With GFN1-xTB (tight binding), we obtain for orthorhombic Nb-Fe compound Nb8Fe (Fmmm) (remark: without LO-TO splitting) a highest zone-center phonon frequency of 210 cm⁻¹.
With LDA, we obtain for Sc2CoSn (P4/mmm) (remark: without LO-TO splitting) a highest zone-center phonon frequency of 255 cm⁻¹.
With MACE-MPA-0 (machine-learned potential), we obtain for CsPtO6I (P312) (remark: without LO-TO splitting) a highest zone-center phonon frequency of 591 cm⁻¹.
Calculations on orthorhombic Mg2Cd3Se4Te (Imm2) with MACE-MPA-0 (machine-learned potential) (remark: without LO-TO splitting) yield a highest zone-center phonon frequency of 272 cm⁻¹.
With SevenNet-0 (machine-learned potential), we obtain for orthorhombic Ag2HgGeSe4 (Pmn21) (remark: without LO-TO splitting) a highest zone-center phonon frequency of 248 cm⁻¹.
With PBEsol, we obtain for Nb4PbC2 (R-3m) (remark: without LO-TO splitting) a highest zone-center phonon frequency of 639 cm⁻¹.
With MACE-MPA-0 (machine-learned potential), we obtain for cubic barium iron niobium oxide Ba2FeNbO6 (Fm-3m) (remark: without LO-TO splitting) a highest zone-center phonon frequency of 728 cm⁻¹.
Calculations on LuZr4In (Cmmm) with PBEsol (remark: without LO-TO splitting) yield a highest zone-center phonon frequency of 190 cm⁻¹.
Calculations on rhombohedral In5N3As2 (R3m) with MACE-MPA-0 (machine-learned potential) (remark: without LO-TO splitting) yield a highest zone-center phonon frequency of 522 cm⁻¹.
Calculations on rhombohedral C4F6 (R-3m) ((0001) biaxial strain, ε = +3%) with PBEsol+D3(BJ) (remark: without LO-TO splitting) yield a highest zone-center phonon frequency of 2340 cm⁻¹.
Calculations on triclinic C6H16Cu2N2O12 (P-1) (pressurized to 0.5 GPa) with MACE-MPA-0+D3(BJ) (machine-learned potential) (remark: without LO-TO splitting) yield a highest zone-center phonon frequency of 3375 cm⁻¹.
With PET-OMAD-S (machine-learned potential), we obtain for rhombohedral yttrium aluminum nitride Y4Al3N7 (R3m) (remark: without LO-TO splitting) a highest zone-center phonon frequency of 663 cm⁻¹.
With MACE-MPA-0 (machine-learned potential), we obtain for monoclinic lithium magnesium tin sulfide Li2MgSnS4 (Pc) (remark: without LO-TO splitting) a highest zone-center phonon frequency of 379 cm⁻¹.
Calculations on orthorhombic magnesium gallium tin nitride MgGa2SnN4 (Pmm2) with PBEsol (remark: without LO-TO splitting) yield a highest zone-center phonon frequency of 752 cm⁻¹.
With PET-OMat-S (machine-learned potential), we obtain for Pb4PtSe2Te3 (I4mm) (remark: without LO-TO splitting) a highest zone-center phonon frequency of 170 cm⁻¹.
With PET-OMat-S (machine-learned potential), we obtain for In6MoO12 (R-3) (remark: without LO-TO splitting) a highest zone-center phonon frequency of 740 cm⁻¹.
With PBEsol, we obtain for AuGa3As2Se2 (P-4m2) (remark: without LO-TO splitting) a highest zone-center phonon frequency of 264 cm⁻¹.
With PET-OMat-S (machine-learned potential), we obtain for hexagonal lanthanum iron germanide LaFe2Ge (P63/mmc) (remark: without LO-TO splitting) a highest zone-center phonon frequency of 288 cm⁻¹.
Calculations on Co7Pd (P-6m2) with MACE-MPA-0 (machine-learned potential) (remark: without LO-TO splitting) yield a highest zone-center phonon frequency of 251 cm⁻¹.
With PBEsol, we obtain for monoclinic palladium sulfide PdS5 (C2/m) (remark: without LO-TO splitting) a highest zone-center phonon frequency of 433 cm⁻¹.
With EAM (force field), we obtain for tetragonal Mg-Zr compound Mg5Zr4 (I4/mmm) (remark: without LO-TO splitting) a highest zone-center phonon frequency of 286 cm⁻¹.
With PET-OMat-S+D3(BJ) (machine-learned potential), we obtain for trigonal Sn3Zr2SSe9 (P3m1) (remark: without LO-TO splitting) a highest zone-center phonon frequency of 311 cm⁻¹.
With PET-MAD-S 1.6 (machine-learned potential), we obtain for tetragonal magnesium molybdenum oxide MgMoO4 (I41/a) (remark: without LO-TO splitting) a highest zone-center phonon frequency of 855 cm⁻¹.
Calculations on SrMgAg2In2 (P-3m1) with PBEsol (remark: without LO-TO splitting) yield a highest zone-center phonon frequency of 188 cm⁻¹.
With PET-OMat-S (machine-learned potential), we obtain for HfVO4 (P-421m) (remark: without LO-TO splitting) a highest zone-center phonon frequency of 776 cm⁻¹.
With PBEsol, we obtain for CrRh (Pmma) (remark: without LO-TO splitting) a highest zone-center phonon frequency of 265 cm⁻¹.
Calculations on tetragonal Ga3Al2As2Sb3 (I-4m2) with MACE-MPA-0 (machine-learned potential) (remark: without LO-TO splitting) yield a highest zone-center phonon frequency of 308 cm⁻¹.
Calculations on tetragonal Ni-Ag compound NiAg4 (I4/mmm) with PET-OMat-S (machine-learned potential) (remark: without LO-TO splitting) yield a highest zone-center phonon frequency of 202 cm⁻¹.
Calculations on hexagonal Co-Ni-Sn compound CoNiSn (P-62m) with MACE-MPA-0 (machine-learned potential) (remark: without LO-TO splitting) yield a highest zone-center phonon frequency of 239 cm⁻¹.
With PBEsol, we obtain for orthorhombic Sn5C4O (Immm) (remark: without LO-TO splitting) a highest zone-center phonon frequency of 496 cm⁻¹.
With rVV10, we obtain for Sb3S4 (R-3m) (remark: without LO-TO splitting) a highest zone-center phonon frequency of 237 cm⁻¹.
With PBEsol, we obtain for cubic cobalt copper arsenide CoCuAs (F-43m) (remark: without LO-TO splitting) a highest zone-center phonon frequency of 261 cm⁻¹.